formula & space group & system & method & remark & result \\
\hline
the reaction SiBr2(CH3)2* → SiBr2CH3* + CH3* on W(110) & - & - & RPBE//rev-vdW-DF2 & the path may rise further; only an estimate, as no saddle converged; further bonds break past the saddle; the reactant is unbound in this method, so this means little & transition-state energy relative to the adsorbed reactant 0.73 eV \\
Pt2Si & I4/mmm & free-standing 0.8 nm diameter [110] nanowire, 18 atoms per repeat, as Pt12Si6, 300 K, current along the wire & PBEsol + non-self-consistent spin-orbit coupling on rescaled r2SCAN geometries & not checked against measurements; gapped, so only thermal carriers conduct and the value is very unsure & ballistic conductance 0.644 G₀; ballistic Landauer conductance per cross-sectional area G/A 0.101 ×10¹⁵ S/m²; ballistic conductance per area normalized to the bulk value 0.196; conductivity relative to bulk at the same constant relaxation time 0.0479 \\
amorphous Ga$_2$O$_3$ (a-Ga$_2$O$_3$) & - & O atom (bonded to 4 Ga; 3.47 Å from the defect) at an O vacancy (charge 0; the missing O was bonded to 3 Ga; nearest metals Ga at 1.4 Å, Ga at 1.8 Å, Ga at 2.2 Å, Ga at 2.8 Å and Ga at 3.0 Å) & HSE06 on r2SCAN geometries & such values missed their lab check; a learned potential made the glass & ¹⁷O C_Q 2.46 MHz \\
HBr-adsorbed a-InGaZnO$_4$ (6.0 HBr/nm², initially bare surface) & - & removal of one surface atom as InBr3(g), lateral cell area of 1.16 nm² & r2SCAN+rVV10 & not checked against measurements; a rebuilt layer, which a real surface needn't reach; an upper bound; one patch of a glass that a learned potential made & ΔE$_{rem}$ (minimum over sites found, any ligands supplied by the surface) 4.85 eV \\